First-principles data

We ran vdW-DF on Hf6Sb2As (P-62m) and found that its density of states within about 0.2 eV of the Fermi level is 0.818 states/eV per atom.